Computed values

Q: What does PBEsol on HSE06 geometries give for the Cl(O)–Fe(Ga) center in β-Ga2O3 (charge +1, spin 5/2, on the O site with 3 Ga at a mean 1.91 Å and the Ga site with 6 O at a mean 2.00 Å, about C1 symmetry, nucleus: Cl with 2 Ga at 2.27 to 2.40 Å and 1 Fe at 2.40 Å, part of the defect, 2.4 Å from the atom with the most spin)?
A: The ³⁵Cl quadrupole coupling constant is -15.3 MHz and the site spin magnetisation (Voronoi-cell integration) is 0.076 electrons.

Q: What does ωB97X-D3(BJ) give for the gas-phase ligand exchange InHF2 + SiH4 → InH2F + SiH3F?
A: The length of the reacting In–F bond in the first reactant is 1.94 angstrom, the Mayer bond order of the reacting In-F bond in the first reactant is 0.86, the Hirshfeld charge q_In in reactant 1 is 0.80 e, the reacting Si-H bond distance in reactant 2 is 1.48 angstrom, the Si-H Mayer BO (reacting bond, reactant 2) is 0.96 and the Hirshfeld charge on Si in the second reactant is 0.29 e.

Task: estimate the HSE06 hybrid DFT result for the B(Mg)–N(O) center in MgO [Fm-3m, no. 225] (charge -1, spin 1/2, about Cs symmetry, nucleus: O with 5 Mg at 1.97 to 2.05 Å, 2.89 Å from the atom with the most spin) (remark: this charge is never the stable one).
Answer: ¹⁷O A-tensor eigenvalue of smallest magnitude -30.8 MHz, principal component of A(¹⁷O) with the second-largest magnitude -30.9 MHz, ¹⁷O A-tensor eigenvalue of largest magnitude -43.7 MHz and core spin-polarisation contribution to A_iso(¹⁷O) 2.77 MHz

Task: estimate the PBEsol on HSE06 geometries result for Rh(i) in β-Si3N4 (charge +2, spin 1/2, about Ci symmetry, nucleus: Si with 4 N at 1.70 to 1.78 Å, 2.81 Å from the atom with the most spin, mean of 2 alike).
Answer: site spin magnetisation (Voronoi-cell integration) 0.000 electrons

Task: estimate the r2SCAN+rVV10 on rev-vdW-DF2 geometries result for an ordered monolayer of the carboxylic acid C9H18O2 (R-COOH → RCOO* + ½ H2, R = octyl) on unmodified palladium (111) (remark: not checked against measurements; r2SCAN+rVV10's magnetism here may be an artefact; a small difference, which magnifies errors).
Answer: grafting energy per additional molecule between grafting densities of 3.81 and 4.36 nm⁻² (negative = favourable) -0.9 eV and grafting energy per additional molecule between grafting densities of 4.36 and 5.09 nm⁻² (negative = favourable) -0.6 eV

Q: What does LAK on r2SCAN geometries give for an H atom (neighbours Ga at 1.57 Å (which has 4 O); nearest O at 2.60 and 2.63 Å) at an O vacancy holding two H (charge +2; as one H on metal and a hydroxyl; the missing O was bonded to 3 Ga; nearest metals Ga at 1.8 Å, Ga at 2.3 Å, Ga at 2.7 Å, Ga at 3.0 Å and Ga at 3.0 Å) in amorphous indium-gallium oxide (1:2 In:Ga) (remark: such values missed their lab check, which had only other elements; a learned potential made the glass)?
A: The C_Q (e²qQ/h) of ²H is 0.076 MHz and the quadrupolar asymmetry parameter ηQ is 0.09.

Q: What does r2SCAN meta-GGA give for self-trapped holes (a peroxide at charge +2) in amorphous In-Ga-Zn oxide (In:Ga:Zn = 2:3:1) (Fermi level at the conduction band minimum, against the perfect film) (remark: a learned potential made the glass; not checked against measurements, and a related check on crystals missed)?
A: The standard deviation of formation energies over sites, Fermi level at the valence band edge, charge state +2 is 0.48 eV.

Task: estimate the ωB97X-D3(BJ) result for the transition state of the gas-phase ligand exchange Ni(Me-amd)2 + SiH2Cl2 → Ni(Me-amd)Cl + SiH2ClN(C(CH3)(NCH3))(CH3) (triplet path, step 2 of 2; Me-amd: N,N'-dimethylacetamidinate).
Answer: r_Si–N (bond formed during the reaction) 1.91 angstrom and Mayer bond order of the Si–N bond formed in the reaction 0.69

Q: What does r2SCAN on HSE06 geometries give for the Ge(Zr)–Ta(Zr) center in monoclinic ZrO2 (charge 0, spin 1/2, about C1 symmetry, nucleus: O with 1 Ge at 1.84 Å and 2 Zr at 2.07 to 2.17 Å, 1.84 Å from the atom with the most spin) (remark: this charge is never the stable one; in a test radical the isotropic part was over 25% off the all-electron value)?
A: The ¹⁷O isotropic hyperfine coupling constant is -52.7 MHz and the ¹⁷O anisotropic hfi parameter (A∥ − a)/2 is -13.8 MHz.

Task: estimate the r2SCAN+rVV10 result for the removal of one surface atom as IrCl3(g) on initially unpassivated iridium (100) surface with chlorine adsorbed to an areal density of 6.8 atoms/nm² (surface area of 1.18 nm² per cell) (remark: not checked against measurements; an upper bound).
Answer: ΔE_removal at the most favorable site found, with any ligands drawn from the surface 8.11 eV

Q: What does r2SCAN+rVV10 give for the reaction Al-O + H2 → Al-H + H-O of one molecule with one Al-O bond in non-crystalline LaAlO3 (for a representative 1.81 Å bond between the Al under attack (bound to 5 O) and the leaving-group O (bound to 2 Al and 1 La, at 114° and 125° to the bond)) (remark: barely checked against measurements; a learned potential made the glass; other bonds change too; probably about 0.2 eV too low, to judge by coupled cluster on molecules; the search is unsure in glasses with a metal; includes the molecule's move from another atom, where it may react more easily; the attacked bond doesn't fully break)?
A: The barrier height from the molecule's lowest-energy configuration adjacent to the bond is 1.55 eV.

Task: estimate the HSE06 on r2SCAN geometries result for an In atom (neighbours O at 2.09, 2.14, 2.19 and 2.30 Å; H at 1.75 Å; nearest metal Zn at 3.22 Å; 1.75 Å from the defect) at an O vacancy holding two H (charge 0; as two H on metals; the missing O was bonded to 3 In; nearest metals In at 2.0 Å, In at 2.3 Å, In at 2.5 Å, Zn at 2.9 Å and In at 3.4 Å) in amorphous In-Zn oxide (In:Zn = 5:1) (remark: such values missed their lab check, which had only other elements; a learned potential made the glass).
Answer: QCC C_Q for In-115 -316 MHz and quadrupolar asymmetry parameter ηQ 0.41